{"compound": "trigonal CoFeO6Sb", "space_group": "P-31c", "method": "r2SCAN+U", "Curie-Weiss temperature θ_CW [K]": -31}